Calculated properties

| compound | symmetry | method | remark | magnetic moment [Bohr magnetons per atom] |
|---|---|---|---|---|
| bismuth iron oxide (BiFe$_{3}$O$_{6}$) | P2$_{1}$/c, no. 14 | r²SCAN+U+rVV10 | - | 0.00 |
| ordered Cs$_{0.5}$Rb$_{0.5}$Sc$_{3}$In$_{3}$NO$_{2}$F$_{20}$ | Pm, no. 6 | r²SCAN | - | 0.00 |
| YCrO3 | Pnma | r²SCAN+U | - | 0.00 |
| ScVO$_{5}$P | C2/c, no. 15 | r²SCAN+U | - | 0.00 |
| iron scandium oxide (FeScO$_{3}$) | P6$_{3}$/mmc, no. 194 | r²SCAN+U | - | 0.00 |
| cadmium(II) selenide | P4$_{2}$/mnm, no. 136 | r²SCAN+rVV10 | - | 0.00 |
| niobium manganese carbide (Nb3MnC) | Cm, No. 8 | r²SCAN | - | 0.68 |
| Pb5SnO8 | P2/m | r²SCAN+rVV10 | - | 0.00 |
| iron scandium ruthenium telluride (FeSc$_{2}$RuTe$_{6}$) | R$\bar{3}$, no. 148 | r²SCAN+rVV10 | - | 0.00 |
| GeMoSe$_{5}$ | P2$_{1}$/c, no. 14 | r²SCAN+rVV10 | - | 0.00 |
| manganese cobalt germanide (Mn$_{3}$CoGe) | P2$_{1}$3, no. 198 | r²SCAN | the magnetic order is undecided | 1.26 |
| aluminum vanadium oxide (Al$_{3}$VO$_{7}$) | R3, no. 146 | r²SCAN | - | 0.00 |
| Na2CoAlO4 | P2/m | r²SCANh | - | 0.00 |
| wurtzite-derived Mg$_{2}$PN$_{3}$ | - | r²SCAN | - | 0.00 |
| strontium zirconium oxide (Sr$_{2}$ZrO$_{4}$) | Pbca, no. 61 | r²SCAN | - | 0.00 |
| La2FeSn4 | Amm2 | r²SCAN | - | 0.00 |
| MnTe$_{6}$O$_{13}$ | R$\bar{3}$, no. 148 | r²SCAN+U | - | 0.00 |
| CuNbO$_{5}$C | P4mm, no. 99 | r²SCAN+rVV10 | - | 0.00 |
| Y-V-Co compound YV$_{5}$Co$_{3}$ | Pmma, no. 51 | r²SCAN | - | 0.23 |
| FeCuYBaO$_{5}$ | I4/mmm, no. 139 | r²SCAN+U | - | 0.00 |
| scandium germanide (Sc$_{3}$Ge$_{2}$) | P6$_{3}$mc, no. 186 | r²SCAN | - | 0.00 |
| MnWO3(SeO4) | P21/c, No. 14 | HSE06+D3 | - | 0.00 |
| Re$_{3}$HSe$_{4}$ | P$\bar{1}$, no. 2 | r²SCAN+rVV10 | - | 0.00 |
| Sr-Cu-In compound SrCuIn$_{5}$ | I4/mmm, no. 139 | r²SCAN | - | 0.00 |